Calculations on Fe2CoNi (Pmmm) with MACE-MPA-0 (machine-learned potential) yield an isotropic shear modulus μ (Hill approximation) of 50.36 GPa, a Hill-averaged Young's modulus of 135.6 GPa and a Hill-averaged Poisson ratio of 0.346. With MACE-MPA-0 (machine-learned potential), we obtain for GeSi5 (C2/m) an isotropic shear modulus μ (Hill approximation) of 47.30 GPa, a Hill-averaged Young's modulus of 119.3 GPa, a Hill-averaged Poisson ratio of 0.261, a theoretical Vickers hardness (Hv, empirical model) of 7.143 GPa, a polycrystalline P-wave velocity of 7.202 km/s and a polycrystalline shear wave velocity of 4.093 km/s. Calculations on SnPb3S4 (Pm-3m) with PBEsol yield an isotropic shear modulus μ (Hill approximation) of 32.15 GPa, a Hill-averaged Young's modulus of 81.90 GPa, a Hill-averaged Poisson ratio of 0.274, a polycrystalline P-wave velocity of 3.796 km/s, a polycrystalline shear wave velocity of 2.119 km/s and a Debye temperature (elastic) of 239.6 K. With PET-OMAD-S (machine-learned potential), we obtain for ordered W0.5Mo0.5GeSi (P4mm) an isotropic shear modulus μ (Hill approximation) of 147.3 GPa, a Hill-averaged Young's modulus of 352.2 GPa, an elastic tensor component C11 of 351.2 GPa, an elastic tensor component C12 of 113.9 GPa, an elastic tensor component C13 of 94.19 GPa and an elastic tensor component C33 of 430.9 GPa. With PBEsol, we obtain for ordered Ni2Si0.5Ge0.5O4 (F-43m) an isotropic shear modulus μ (Hill approximation) of 79.60 GPa, a Hill-averaged Young's modulus of 212.4 GPa, a highest Γ-point phonon frequency of the simulation cell of 765.8 cm-1, a Hill-averaged Poisson ratio of 0.334, a polycrystalline P-wave velocity of 7.451 km/s and a polycrystalline shear wave velocity of 3.716 km/s. Calculations on Co6Cu (R-3m) with SevenNet-l3i5 (machine-learned potential) yield an isotropic shear modulus μ (Hill approximation) of 72.30 GPa, a Hill-averaged Young's modulus of 187.9 GPa, an elastic tensor component C11 of 290.9 GPa, an elastic tensor component C12 of 112.0 GPa, an elastic tensor component C13 of 67.16 GPa and an elastic tensor component C33 of 330.1 GPa. Calculations on Al2GaTe2S2 (Pm) with PET-OMat-S (machine-learned potential) yield an isotropic shear modulus μ (Hill approximation) of 14.04 GPa, a Hill-averaged Young's modulus of 35.31 GPa, a highest Γ-point phonon frequency of the simulation cell of 468.7 cm-1, a Hill-averaged Poisson ratio of 0.257, a polycrystalline P-wave velocity of 3.292 km/s and a polycrystalline shear wave velocity of 1.882 km/s. Calculations on Cu2ScGaO4 (P-3m1) with PBEsol yield an isotropic shear modulus μ (Hill approximation) of 50.15 GPa, a Hill-averaged Young's modulus of 135.7 GPa, an elastic tensor component C11 of 215.7 GPa and an elastic tensor component C13 of 109.0 GPa. Calculations on TiFeB2 (Pmn21) with PET-OMat-S (machine-learned potential) (remark: not the ground state) yield an isotropic shear modulus μ (Hill approximation) of 167.2 GPa and a Hill-averaged Young's modulus of 399.2 GPa. Calculations on V2FePd (P4/mmm) with PET-OMat-S (machine-learned potential) yield an isotropic shear modulus μ (Hill approximation) of 63.52 GPa, a Hill-averaged Young's modulus of 171.9 GPa, an elastic tensor component C11 of 330.5 GPa, an elastic tensor component C12 of 113.0 GPa, an elastic tensor component C13 of 145.3 GPa and an elastic tensor component C33 of 291.8 GPa. Calculations on ordered WHf0.5Ti0.5O4 (Pmmm) with PET-MAD-S 1.6 (machine-learned potential) yield an isotropic shear modulus μ (Hill approximation) of 93.34 GPa, a Hill-averaged Young's modulus of 248.4 GPa, a highest Γ-point phonon frequency of the simulation cell of 733.7 cm-1, a Hill-averaged Poisson ratio of 0.331, a polycrystalline P-wave velocity of 6.477 km/s and a polycrystalline shear wave velocity of 3.256 km/s. Calculations on LuTiN2 (P4/mmm) with MACE-MPA-0 (machine-learned potential) yield an isotropic shear modulus μ (Hill approximation) of 158.8 GPa, a Hill-averaged Young's modulus of 388.3 GPa, an elastic tensor component C11 of 429.0 GPa, an elastic tensor component C12 of 160.4 GPa, an elastic tensor component C13 of 113.8 GPa and an elastic tensor component C33 of 462.9 GPa. With LDA, we obtain for ordered In0.5Ga0.5Se (R3m) an isotropic shear modulus μ (Hill approximation) of 17.84 GPa, a Hill-averaged Young's modulus of 44.80 GPa, an elastic tensor component C11 of 84.72 GPa, an elastic tensor component C12 of 24.79 GPa and an elastic tensor component C13 of 13.59 GPa. Calculations on CdPdO2 (Pmna) with PBE yield an isotropic shear modulus μ (Hill approximation) of 23.44 GPa, a Hill-averaged Young's modulus of 66.17 GPa, a Hill-averaged Poisson ratio of 0.412, a polycrystalline P-wave velocity of 4.674 km/s and a polycrystalline shear wave velocity of 1.811 km/s. Calculations on Ru4IrCu3Al6 (Amm2) with PET-OMAD-S (machine-learned potential) yield an isotropic shear modulus μ (Hill approximation) of 82.15 GPa, a Hill-averaged Young's modulus of 214.1 GPa and a Hill-averaged Poisson ratio of 0.303. Calculations on AlB3Sb3As (R3m) with PET-OMAD-S+D3(BJ) (machine-learned potential) yield an isotropic shear modulus μ (Hill approximation) of 51.07 GPa, a Hill-averaged Young's modulus of 128.8 GPa, a highest Γ-point phonon frequency of the simulation cell of 595.6 cm-1 and a mixing energy relative to AlB3Sb4 and AlB3As4 in the P-43m structure of 25.22 meV atom⁻¹. With SevenNet-0 (machine-learned potential), we obtain for AuCuSn2 (P-3m1) an isotropic shear modulus μ (Hill approximation) of 14.58 GPa, a Hill-averaged Young's modulus of 41.09 GPa, an elastic tensor component C11 of 93.58 GPa, an elastic tensor component C12 of 73.84 GPa, an elastic tensor component C13 of 60.33 GPa and an elastic tensor component C33 of 102.8 GPa. With MACE-MPA-0 (machine-learned potential), we obtain for CoCuAl2 (Cmmm) an isotropic shear modulus μ (Hill approximation) of 56.91 GPa, a Hill-averaged Young's modulus of 146.7 GPa, a Hill-averaged Poisson ratio of 0.288, a polycrystalline P-wave velocity of 6.170 km/s, a polycrystalline shear wave velocity of 3.365 km/s and a Debye temperature (elastic) of 457.4 K. Calculations on Mg6Zn3CdO10 (Pm) with SevenNet-0 (machine-learned potential) yield an isotropic shear modulus μ (Hill approximation) of 65.41 GPa, a Hill-averaged Young's modulus of 171.6 GPa, a highest Γ-point phonon frequency of the simulation cell of 586.1 cm-1 and a mixing energy relative to Mg3Zn2O5 and Mg3Cd2O5 in the R-3m structure of 11.94 meV atom⁻¹. Calculations on HfZrGeSiO8 (I-4) with MACE-MPA-0 (machine-learned potential) yield an isotropic shear modulus μ (Hill approximation) of 90.38 GPa, a Hill-averaged Young's modulus of 238.0 GPa, an elastic tensor component C11 of 387.1 GPa, an elastic tensor component C12 of 158.7 GPa, an elastic tensor component C13 of 143.4 GPa and an elastic tensor component C33 of 300.2 GPa. With PET-MAD-S 1.6 (machine-learned potential), we obtain for In4PN3 (P-43m) an isotropic shear modulus μ (Hill approximation) of 43.09 GPa, a Hill-averaged Young's modulus of 114.5 GPa, a mixing energy relative to InP and InN in the F-43m structure of 120.3 meV atom⁻¹, a Hill-averaged Poisson ratio of 0.329, a theoretical Vickers hardness (Hv, empirical model) of 6.507 GPa and a polycrystalline P-wave velocity of 5.217 km/s. With r2SCAN, we obtain for Ru2AlGe (P4/mmm) an isotropic shear modulus μ (Hill approximation) of 118.0 GPa, a Hill-averaged Young's modulus of 303.1 GPa, a Hill-averaged Poisson ratio of 0.285, a polycrystalline P-wave velocity of 6.442 km/s, a polycrystalline shear wave velocity of 3.535 km/s and a Debye temperature (elastic) of 495.6 K. Calculations on ordered Ti0.5Zr0.5Sn0.5Si0.5O4 (P-1) with rigid-ion Morse (force field) yield an isotropic shear modulus μ (Hill approximation) of 122.2 GPa, a Hill-averaged Young's modulus of 315.5 GPa, a highest Γ-point phonon frequency of the simulation cell of 930.9 cm-1, a Hill-averaged Poisson ratio of 0.291, a polycrystalline P-wave velocity of 8.855 km/s and a polycrystalline shear wave velocity of 4.808 km/s. With GFN1-xTB (tight binding), we obtain for SiGe (Fm-3m) an isotropic shear modulus μ (Hill approximation) of 42.27 GPa, a Hill-averaged Young's modulus of 112.4 GPa, an elastic tensor component C11 of 186.4 GPa, an elastic tensor component C12 of 71.53 GPa, an elastic tensor component C44 of 34.37 GPa and a Hill-averaged Poisson ratio of 0.329.